First-principles data

DFT (r2SCAN) run on InAlSb2 [P-4m2], (0 0 1) surface finished: surface energy = 0.67 J/m²
r2SCAN+rVV10 run on Ga7AlSb8 [F-43m], (3 1 1) surface finished: surface energy = 0.77 J/m²
DD-r2SCANH with spin-orbit coupling run on SbSeS5 [P1] finished: excess of the least direct gap over the band gap by DD-r2SCANH = 0.01 eV
DFT (r2SCAN) run on Mn2Fe5Al [R-3m], (10-10) surface finished: work function = 3.99 eV
r2SCAN+DMFT at 600 K with a fixed double counting, paramagnetic, with an assumed rate for phonons run on Fe7Ni5 [Cmmm] finished: resistivity at 600 K by DMFT = 81 μΩ cm, Seebeck coefficient at 600 K by DMFT = 2.5 μV/K
DFT (r2SCAN) run on CaLaZn10 [P6/mmm], (11-21) surface finished: surface energy = 1.13 J/m²
DFT (r2SCAN) run on La2Cu2Sn [Cmmm] finished: ratio of the second-greatest to the greatest of the three principal plasma energies = 0.66, share of sunlight that a flat surface absorbs = 43 %, transmittance of daylight through a film 10 nm thick = 28 %, plasmonic quality −ε1/ε2 at 800 nm = 0.17, reflectance at 800 nm = 54 %, contrast of the reflectance between polarisations at 800 nm = 4 points
DFT (r2SCAN) run on TaNb12Al3 [Pmmm], (1 1 2) surface finished: work function = 3.84 eV
Boltzmann equation in r2SCAN run on pyrite-type ZnSe2 [Pa-3] finished: share of the lattice thermal conductivity that is tunnelling between modes at 300 K by the Boltzmann equation in r2SCAN = 21.40 %, ratio of the best direction's lattice thermal conductivity to the worst's at 300 K by the Boltzmann equation in r2SCAN = 1.00, lattice thermal conductivity in its worst direction at 300 K by the Boltzmann equation in r2SCAN = 1.43 W/(m K), mean width of the phonons, as a share of their frequency, at 300 K by the Boltzmann equation in r2SCAN = 5.68 %, mean lattice thermal conductivity at 300 K by the Boltzmann equation in r2SCAN = 1.43 W/(m K), mean lattice thermal conductivity in r2SCAN at 300 K in grains of 20 nm = 0.901 W/(m K)
DFT (r2SCAN) run on Hf2AlN MAX phase finished: volume = 15.6 Å³ per atom
DFT (r2SCAN) run on Sc2InS [P6_3/mmc], spin-orbit: if heavy finished: resistivity at 300 K of a square wire 8 nm wide in r2SCAN, with any correction for spin-orbit coupling = 44.2 μΩ cm
DFT (r2SCAN) run on vysotskite (PdS) [P4_2/m] finished: lattice thermal conductivity along a at 300 K by the Boltzmann equation in r2SCAN = 24.29 W/(m K), lattice thermal conductivity along b at 300 K by the Boltzmann equation in r2SCAN = 24.29 W/(m K), lattice thermal conductivity along c at 300 K by the Boltzmann equation in r2SCAN = 18.49 W/(m K), free path beyond which half of the heat is carried at 300 K by the Boltzmann equation in r2SCAN = 149.5 nm, mean lattice thermal conductivity with one isotope of each element at 300 K by the Boltzmann equation in r2SCAN = 24.67 W/(m K), share of the heat-carrying phonons' scattering that is by four-phonon collisions in r2SCAN at 300 K = 12.4 %
r2SCAN's bands fitted to HSE06's (with spin-orbit coupling) run on AgGa5Te8 [P-42m], temperature: 600, bands: hse06, carriers: electrons, doping: 19 finished: band gap of the bands used, in HSE06 with spin-orbit coupling = 0.85 eV
DFT (r2SCAN) run on Ag5Ga [C2/m] finished: resistivity at 300 K of a square wire 8 nm wide in r2SCAN, with any correction for spin-orbit coupling = 18.4 μΩ cm, Drude lifetime of the electrons at 300 K in r2SCAN, with any correction for spin-orbit coupling = 11.4 fs, phonon-limited resistivity at 77 K by Ziman's formula in r2SCAN, with any correction for spin-orbit coupling = 1.52 μΩ cm, plasma energy in r2SCAN, with any correction for spin-orbit coupling = 7.74 eV, rise of the phonon-limited resistivity with temperature at 300 K in r2SCAN, with any correction for spin-orbit coupling = 0.343 % per K, ratio of the highest to the lowest resistivity by direction = 1.22
r2SCAN+rVV10 run on Dion–Jacobson layered perovskite CsLaNb2O7 finished: net moment = 0.00 μB per atom
DFT (r2SCAN) run on MgPt3O6 [Cmmm] finished: lattice thermal conductivity along a at 300 K by the Boltzmann equation in r2SCAN = 29.91 W/(m K), lattice thermal conductivity along b at 300 K by the Boltzmann equation in r2SCAN = 22.48 W/(m K), lattice thermal conductivity along c at 300 K by the Boltzmann equation in r2SCAN = 38.53 W/(m K), free path beyond which half of the heat is carried at 300 K by the Boltzmann equation in r2SCAN = 111.6 nm, mean lattice thermal conductivity with one isotope of each element at 300 K by the Boltzmann equation in r2SCAN = 30.69 W/(m K), share of the heat-carrying phonons' scattering that is by four-phonon collisions at 300 K by the Boltzmann equation in r2SCAN = 7.4 %